First-principles data

formula, symmetry, system, functional, result
Ni3GeSi2, Pmmn, "(001) surface, 4.8 Å film", PBE, density of states within about 0.2 eV of the Fermi level 0.490 states/eV per atom
HfTa₂C₃, Immm, -, PBEsol, density of states within about 0.2 eV of the Fermi level 0.276 states/eV per atom
NbP, P-6m2, -, MS2, density of states within about 0.2 eV of the Fermi level 0.235 states/eV per atom; mean Fermi velocity 3.369 10⁵ m/s
RuCuAl₂, Cmme, "(110) slab, thickness t = 8.6 Å", PBEsol, density of states within about 0.2 eV of the Fermi level 0.510 states/eV per atom
Ni₂MnGa, I4/mmm, "(100) slab, thickness t = 3.8 Å", PBE, density of states within about 0.2 eV of the Fermi level 0.599 states/eV per atom; spin polarisation near the Fermi level -7.91 %; largest spin moment on one atom 3.806 μB
EuGe2-type CaSi₂, -, -, PBE, density of states within about 0.2 eV of the Fermi level 0.161 states/eV per atom; mean Fermi velocity 6.424 10⁵ m/s
ordered NiGe₀.₅Si₀.₅, -, "(001) slab, film thickness ~12 Å, plane indexed on the ordered lattice, Sn replacing the outermost Ge atoms", PBE, density of states within about 0.2 eV of the Fermi level 0.425 states/eV per atom
ordered Ta₀.₅Nb₀.₅C, R3̄m, -, RPBE, density of states within about 0.2 eV of the Fermi level 0.341 states/eV per atom; mean Fermi velocity 7.349 10⁵ m/s